{"formula": "hexagonal MgCsCl3", "sg": "P6_3/mmc", "xc": "GGA-PBE", "average volume per atom [A^3/atom]": 30.1}
{"formula": "Hf2ZrSnO8", "sg": "C2/m", "xc": "GGA-PBEsol", "calculated density [g/cm^3]": 8.952, "mean nearest-neighbour (NN) spacing [Å]": 2.169, "lattice parameter a [Å]": 11.94, "b lattice parameter [Å]": 3.543, "lattice parameter c [Å]": 6.191, "conventional unit-cell parameter β [degrees]": 100.3}
{"formula": "BaSrF4", "sg": "Imma", "xc": "GGA-PBE", "average volume per atom [A^3/atom]": 18.6}
{"formula": "Ni5CoPtMn", "sg": "Pmmm", "xc": "GGA-PBE", "net spin moment [μB per atom]": 0.97}
{"formula": "SrKCO3F", "sg": "P-6m2", "xc": "GGA-PBE", "remark": "without LO-TO splitting", "highest-frequency Γ mode without LO–TO splitting [cm-1]": 1400}
{"formula": "sidorenkite (MnNa3CPO7)", "case": "uniaxially strained by +1% along [001]", "xc": "PBE+U", "net spin moment [μB per atom]": 0.38}
{"formula": "PbBi2TiO6", "sg": "R3", "case": "-1% biaxial strain in the (0001) plane", "xc": "MACE-MPA-0+D3(BJ) (machine-learned potential)", "elastic strain energy [meV per atom]": 1.660, "mean in-plane stress σ∥ (positive = tensile) [GPa]": -1.691}
{"formula": "tetragonal BaO2", "sg": "I4/mmm", "xc": "PBE0@PBE", "computed minimum direct energy gap [eV]": 4.746}
{"formula": "zinc-blende CdS", "xc": "DFT-LDA", "Hill-averaged Poisson ratio": 0.390, "polycrystalline P-wave velocity [km s⁻¹]": 4.514, "S-wave velocity of the polycrystalline material [km s⁻¹]": 1.917, "elastic Debye temperature θD [K]": 224.8, "measured": "CdS (P63mc): longitudinal speed of sound = 4.25 km/s (single crystal, low temperature, resonant Brillouin scattering), Debye temperature = 219 K; CdS (hexagonal, P63mc): Poisson's ratio = 0.38 (polycrystal, 293 K); CdS (hexagonal, class 6mm, P63mc): transverse speed of sound = 1800 m/s, or 1.8 km/s (piezoelectrically stiffened shear mode v4D)"}
{"formula": "B2 FeCo", "sg": "Pm-3m", "xc": "GGA-PBEsol", "C12 [GPa]": 181.2, "C44 [GPa]": 151.4, "maximum local spin moment [Bohr magnetons]": 2.773, "Hill-averaged Poisson ratio": 0.293, "polycrystalline P-wave velocity [km s⁻¹]": 6.534, "S-wave velocity of the polycrystalline material [km s⁻¹]": 3.535, "measured": "ordered moment = 3 μB (CuZn type, for Fe, ordered state)"}
{"formula": "Bi2SbAsSe3Te3", "case": "two-dimensional structure", "xc": "HSE", "remark": "doubtful", "EA [eV]": 4.63}
{"formula": "Ba3SnO4", "case": "sheet, -1% uniaxial strain along a shortest lattice vector", "xc": "GGA-PBEsol", "elastic strain energy [meV per atom]": 0.499, "uniaxial stress (tension positive) [N/m]": -0.250}
{"formula": "anatase-type SnO2", "case": "(100)-plane biaxial strain: -1.5%", "xc": "GGA-PBEsol", "average electron effective mass [m0]": 0.23, "measured": "unstrained SnO2 (P42/mnm): electron mass = 0.3 m_e (density-of-states)"}
{"formula": "GePb3C3Sn", "sg": "Pm", "case": "(100)-plane biaxial strain: +1%", "xc": "RPBE", "computed band gap [eV]": 0.00}
{"formula": "AgAu2N", "sg": "P4/mmm", "case": "+1% biaxial strain in the (001) plane, other dimensions held", "xc": "PET-OMat-S (machine-learned potential)", "elastic strain energy [meV per atom]": 3.044, "mean in-plane stress σ∥ (positive = tensile) [GPa]": 2.343}
{"formula": "ZrNbSr2O6", "sg": "P4/mmm", "xc": "GGA-PBEsol", "calculated density [g/cm^3]": 5.581, "mean nearest-neighbour (NN) spacing [Å]": 2.193, "lattice parameter a [Å]": 4.074, "lattice parameter c [Å]": 8.164, "mean bond length between the Nb site and its 6 nearest neighbours [Å]": 2.024}
{"formula": "NbTaAg2O6", "sg": "R3", "xc": "DFT-LDA", "computed minimum direct energy gap [eV]": 1.999}
{"formula": "Ru3IrO8", "sg": "Cmmm", "xc": "GFN1-xTB (tight binding)", "minimum optical phonon frequency ω_min at the Γ point (imaginary modes negative) [cm-1]": 140.4}
{"formula": "AuGaOTe", "sg": "R3m", "case": "at 2 GPa", "xc": "DFT-LDA", "average volume per atom [A^3/atom]": 17.2}
{"formula": "In5N2Sb3", "sg": "I-4m2", "case": "+1.6% biaxial strain parallel to (001), zero out-of-plane strain", "xc": "PET-OMat-S (machine-learned potential)", "elastic strain energy [meV per atom]": 4.919, "mean in-plane stress σ∥ (positive = tensile) [GPa]": 1.769}
{"formula": "TaTi4C5", "sg": "R-3m", "case": "-1.5% biaxial strain in the (0001) plane", "xc": "GFN1-xTB (tight binding)", "average volume per atom [A^3/atom]": 9.2}
{"formula": "AlInO3", "sg": "P6_3/mmc", "case": "(0001)-plane biaxial strain: +0.75%", "xc": "HSE06@PBE", "computed band gap [eV]": 3.92}
{"formula": "SnHfSe4", "case": "two-dimensional structure", "xc": "HSEsol", "computed minimum direct energy gap [eV]": 1.006}
{"formula": "ordered Si0.5Ge0.5", "sg": "P3m1", "case": "uniaxially strained by +3.6% along [11-20]", "xc": "PBE0", "computed minimum direct energy gap [eV]": 1.384}